DFT results

scalar-relativistic ωB97M-V run on an isolated pair of neutral Sc and Fe atoms, lowest electronic state found, head-on collision, by centre-of-mass energy (remark: not checked against measurements) finished: apsis of the collision at 1000 eV = 0.504 Å, apsis of the collision at 3000 eV = 0.337 Å
ωB97M-V/SMD//B3LYP-D4 with 12 explicit outer waters run on aqueous [Cr(C3H2O4)(H2O)4]⁺, octahedral, quartet, ligand bound by 2 carboxyl O; ligand, in any protonation state: malonate finished: sum of IAO charges on the outer-shell water molecules = 0.49 e
transition-state theory on optB88-vdW//r²SCAN+rVV10 run on H-passivated Si(110) with a single H bonded to every outermost Si atom, SiCl4 adsorbed, cell footprint 1.25 nm², gas pressure set to 10 Pa (remark: not checked against measurements) finished: log10(θ) at adsorption-desorption equilibrium for the intact molecule, 250 °C, reactions ignored = -8.4
r²SCAN+rVV10 run on WCl6 adsorbed on Ru(0001), with a full layer of H in fcc hollows, coverage 0.99 per nm², intact finished: slab deformation energy = 0.02 eV, energy cost of distorting the adsorbate from its free geometry to its adsorbed geometry = 0.02 eV, interaction energy of the deformed adsorbate and surface = -0.83 eV, nonlocal dispersion contribution to the adsorption energy = -0.51 eV
rev-vdW-DF2 run on the reaction BH3* → BH2* + H* on Rh(111) precovered with 1.3 acac per nm², 1.57 nm² cell, acac: acetylacetonate (remark: this method missed its lab check on clean surfaces' barriers) finished: forward barrier E_a,fwd, referenced to the adsorbed reactant = 0.09 eV
r²SCAN run on baddeleyite-type HfO2, substitutional gold impurity at the hafnium site, charge +1, atom: Au with 6 O at 1.97 to 2.11 Å, part of the defect finished: QTAIM atomic charge of Au in the ground state = 1.62 e
LAK on r²SCAN geometries run on amorphous Ga2O3, Ga atom (neighbours O at 1.87, 1.91 and 1.92 Å; H at 2.16 Å; nearest metal Ga at 2.81 Å; 1.84 Å from the defect) with the most spin in its sphere at an O vacancy holding one H (charge 0; as H on metal; the missing O was bonded to 3 Ga; nearest metals Ga at 1.8 Å, Ga at 1.9 Å, Ga at 2.1 Å, Ga at 3.1 Å and Ga at 3.3 Å) (remark: not checked against measurements; a learned potential made the glass; the isotropic part lacks core polarization; this form is never the stable one in HSE06) finished: A_iso(⁶⁹Ga) = 2434 MHz, ⁶⁹Ga principal HFCC (smallest in magnitude) = 2375 MHz, intermediate-magnitude ⁶⁹Ga A-tensor principal component = 2378 MHz, gallium-69 principal hyperfine parameter A of largest magnitude = 2549 MHz
r²SCAN run on cubic In2O3, hydrogen in an interstitial position paired with a substitutional carbon impurity at the oxygen site, charge state +1, C1 symmetry finished: bond length r(H–C) in the defect centre = 1.109 Å, total spin magnetic moment = 0 μB
RPBE//rev-vdW-DF2 run on surface reaction Al(C2H5)3(ads) → Al(C2H5)2(ads) + C2H5(ads) on Al/Ni-terminated NiAl(110) with preadsorbed Ni at a coverage of 22.4 nm⁻², surface cell area 0.94 nm² (remark: the surface itself rearranges; the program warned about an electronic state; the layer rearranges into a lower form than its reference; no saddle was found on the path; a reactant or product has no intact minimum; further bonds break past the saddle) finished: peak energy of the proposed reaction pathway with respect to the gaseous reactant = -1.55 eV, shift in the gas-referenced energy maximum of the proposed path relative to the clean surface = -1.97 eV
optB88-vdW//r²SCAN+rVV10 run on bare (100) face of TiN, reaction Ru(EtCp)(dmpd) → Ru(EtCp)* + dmpd* (Ru(EtCp)(dmpd) = (2,4-dimethylpentadienyl)(ethylcyclopentadienyl)ruthenium) at a full inhibitor layer of acetylacetone (enol) (bound by Hacac → C5H7O2* + ½ H2; 3.4 per nm²), less one molecule per cell,, 1.78 nm² supercell (remark: not checked against measurements; from a constrained structure, not a true saddle) finished: transition-state energy relative to the separated reactants = 4.29 eV, transition-state destabilization by the inhibitor (positive if raised), inhibited minus uninhibited surface at their respective best sites = 4.30 eV
RPBE//rev-vdW-DF2 run on Al–ligand bond scission in Al(CH3CH(CH2)CH3)Cl* yielding AlCl* and CH3CH(CH2)CH3* on the Al/Co-terminated (110) surface of CoAl (remark: this method puts whole depositions too far uphill) finished: ΔE_rxn (species adsorbed separately) = -0.06 eV
scalar-relativistic Hartree-Fock run on isolated system of two neutral argon atoms, for the lowest-energy unrestricted determinant found (remark: unlike r2SCAN's) finished: net number of unpaired electrons at 0.3 Å = 0.00, net number of unpaired electrons at 0.7 Å = 6, net number of unpaired electrons at 1.1 Å = 2